Computed values

| Crystal | System | Method | Result |
|---|---|---|---|
| reactant complex of the gas-phase oxidative addition Rh(acac)(CO) + HI → RhH(acac)I(CO) | singlet; acac: acetylacetonate | ωB97X-D3(BJ) | entropy at 298 K and 1 bar relative to the separated reactants -139.7 J/(mol K); total Hirshfeld charge on the first reactant's atoms -0.22 e |
| intermediate in the gas-phase ligand-exchange reaction SnCl2 + BH3 → SnHCl + BH2Cl | spin multiplicity 1, containing both the breaking and the forming bonds | ωB97X-D3(BJ) | entropy at 298 K and 1 bar relative to the separated reactants -137.8 J/(mol K); Sn-B distance (additional bond between the two reactants) 2.74 Å; Sn-B Mayer bond order (additional bond between the two reactants) 0.17; total Hirshfeld charge on the first reactant's atoms 0.21 e |
| intermediate of the gas-phase ligand exchange MoCp(CO)2(NO) + AlCl3 → MoCl(CO)2(NO) + AlCpCl2 | spin multiplicity 1, containing both the breaking and the forming bonds | ωB97X-D3(BJ) | entropy at 298 K and 1 bar relative to the separated reactants -189.3 J/(mol K); Mo-Cl distance (additional bond between the two reactants) 2.62 Å; Mo-Cl Mayer bond order (additional bond between the two reactants) 0.44; total Hirshfeld charge on the first reactant's atoms 0.09 e |
| reactant-side complex (gas-phase insertion, TiF4 + SiCl2 → Ti(SiCl2F)F3) | multiplicity: singlet | ωB97X-D3(BJ) | entropy at 298 K and 1 bar relative to the separated reactants -147.2 J/(mol K); Ti-Cl distance (additional bond between the two reactants) 2.32 Å; Ti-Cl Mayer bond order (additional bond between the two reactants) 0.76; total Hirshfeld charge on the first reactant's atoms -0.06 e |